A neutral vacancy on the Pd sublattice in CdLi2Pd (Fm-3m) (32-atom host supercell, chemical potentials taken from the elemental phases) was studied in SevenNet-0 (machine-learned potential), where its formation energy equals 1.07 eV. The (110) surface of AsLiRh2 (Fm-3m) (4.1 Å slab) was studied in DFT (LDA) (remark: doubtful: it includes the strain energy of another functional's geometry), where its surface energy equals 1.45 J/m². Within DFT (LDA), BaCaAl8 (Cmmm) is found to have a density of states within about 0.4 eV of the Fermi level of 0.303 states/eV per atom. Within MACE-MPA-0 (machine-learned potential), CoNbPb (F-43m) is found to have a shear modulus (Hill average) of 68.88 GPa, a Young's modulus (Hill average) of 182.3 GPa, an elastic constant C11 of 291.0 GPa, an elastic constant C12 of 112.0 GPa and an elastic constant C44 of 57.75 GPa. MgMn6Sn6 (P6/mmm) was studied in r2SCAN+rVV10, where its magnetic moment equals 1.57 μB per atom. A (001) thin film of CdO (roughly 12 Å in thickness, outermost Cd sites occupied by Cu) was studied in DFT (PBEsol), where its mean distance to the nearest neighbour equals 2.187 Å, its height between the outermost atoms equals 9.105 Å and its distance from a replaced site to the nearest atom of the rest of the film equals 2.090 Å. Within DFT (PBEsol), a neutral Sb-on-Ti antisite defect in Sb2Ti (I4/mcm) (24-atom supercell) is found to have a density of states within about 0.4 eV of the Fermi level of 0.464 states/eV per atom. A neutral Ge-on-Si antisite (next to 4 Si) in GeSi3 (R3m) (64-atom cell) was studied in DFT (PBEsol), where its mean outward shift of the defect site's first shell of neighbours equals 0.038 Å and its largest shift of a host atom equals 0.039 Å. A neutral vacancy on the Ge sublattice (next to 6 Br) in Br2Ge3I4 (P-3m1) (36-atom host supercell, chemical potentials taken from the elemental phases) was studied in rev-vdW-DF2, where its formation energy equals 2.29 eV. A neutral S vacancy in galena (PbS) (Fm-3m) (32-atom cell, Pb-rich) was studied in MS2 (remark: doubtful: it includes the strain energy of another functional's geometry), where its formation energy equals 1.07 eV. Within HSE06@PBE, the (110) surface of CdMg2O4Zn (P4mm) (11.1 Å slab) is found to have a calculated smallest direct gap of 3.064 eV. Within DFT (r2SCAN), the (101) surface of Al4CuPt (P4/mmm) (6.7 Å slab) is found to have a density of states within about 0.2 eV of the Fermi level of 0.316 states/eV per atom.